crystal	symmetry	case	method	calculated electronic band gap [eV]
Hf2PbSiO8	P3m1, no. 156	with the lattice vectors of PbGe2SiO8	r2SCAN meta-GGA	1.03
ordered SrZr0.5Ti0.5O3	I4/m, no. 87	-	DFT (PBE)	2.65